With HSE, we obtain for low-density amorphous InGaZnO4 (4.75 g/cm³) with one O atom replaced by F (O site with d(O–Ga) = 1.82 Å and d(O–In) = 2.07, 2.17 Å in the defect-free cell, εF at CBM, μ = ½E(F2) and ½E(O2)) (remark: a learned potential made the glass; not checked against measurements; one site in one model) an E_form, charge state +1 of -0.47 eV and an E_form, charge state -1 of -0.61 eV.
Calculations on adsorbed CH on Ru(0001) with preadsorbed O at 3.9 atoms/nm² (simulation cell of 1.02 nm² in the surface plane) with r2SCAN+rVV10//rev-vdW-DF2 (remark: the same calculation in rev-vdW-DF2 missed its lab check on clean surfaces) yield a ΔEf [CH4(g)/H2(g) reference] of 1.03 eV and a change in adsorbate binding energy from the clean surface (positive = weakened, negative = strengthened) of 0.59 eV.
With DD-PBE0, we obtain for a substitutional nitrogen impurity (N_O) in amorphous In-Ga-Zn-O of composition In:Ga:Zn = 1:1:2 (O position, pre-defect bond distances (Å): 1.92 (Ga), 1.94 (Zn), 2.03 (Zn), 2.20 (In), EC − EF = 0, ref. ½N2 and ½O2) (remark: a learned potential made the glass; not checked against measurements, and a related check on crystals missed; one site in one model) an E_form, charge state +1 of 6.37 eV and an E_form, charge state -1 of 3.48 eV.
Calculations on CH2C adsorbed on Si-terminated tetragonal WSi2(112) with rev-vdW-DF2 (remark: this method missed its lab check; the surface itself rearranges) yield a ΔEf [CH4(g)/H2(g) reference] of 2.06 eV.
Calculations on H(ads) on Ir(111) predosed with C to 3.9 atoms per nm² (simulation cell of 1.03 nm² in the surface plane) with rev-vdW-DF2 (remark: this method missed its lab check on clean surfaces; the layer rearranges into a lower form than its reference; the search may have missed a lower arrangement of the layer) yield a formation energy w.r.t. H2 gas of -0.38 eV and a change in adsorbate binding energy from the clean surface (positive = weakened, negative = strengthened) of 0.12 eV.
Calculations on the Ta(NH3)I3 adsorbate on an ε-TaN(10-11) slab with N termination with RPBE//rev-vdW-DF2 (remark: the same calculation in rev-vdW-DF2 missed its lab check; some starts fell apart, so it may be short-lived) yield a ΔEf [Ta(s), HI(g), NH3(g), H2(g) reference] of -5.15 eV.
Calculations on the Ni(CH3C(O)CHC(CH2)O) adspecies on (111)-oriented Ni with optB88-vdW//rev-vdW-DF2 (remark: the same calculation in rev-vdW-DF2 missed its lab check) yield a ΔEf [Ni(s), CH4(g), H2O(g), H2(g) reference] of 5.07 eV.
Calculations on CNC(CH3)NC adsorbed on the Co (0001) facet with rev-vdW-DF2 (remark: this method missed its lab check) yield a ΔEf (vs. CH4(g), NH3(g), H2(g)) of 5.16 eV.
Calculations on SiCH3 adsorbed on Mo(110) with optB88-vdW//rev-vdW-DF2 (remark: the same calculation in rev-vdW-DF2 missed its lab check) yield a ΔEf (vs. CH4(g), SiH4(g), H2(g)) of -1.25 eV.
Calculations on SiClI2 adsorbed on Si-terminated ZrSi2(021) (axes c < a < b) with rev-vdW-DF2 (remark: this method missed its lab check) yield an energy of formation from HCl(g), SiH4(g), HI(g) and H2(g) of -3.52 eV.
Calculations on oxygen vacancy near the a-Al2O3/a-InGaZnO4 interface (z = 0.4 Å into a-Al2O3 (z = 0 at interface 2), bonding neighbors: 2 Al, 2 In, EF = 0 at the a-InGaZnO4 VBM, O2 molecules as chemical potential reference) with HSE (remark: one site in one model; not checked against measurements) yield an E_form(q = +1) of 2.40 eV and an E_form(q = 0) of 4.89 eV.
With HSE06 (relaxed in HSE06), we obtain for interstitial molecular N2 in amorphous indium zinc oxide (In:Zn = 1:5) (averaged over sites adjacent to voids, EF at the CBM, relative to N2 gas) (remark: a learned potential made the glass; not checked against measurements; without dispersion) an E_form, charge state 0 of 1.92 eV.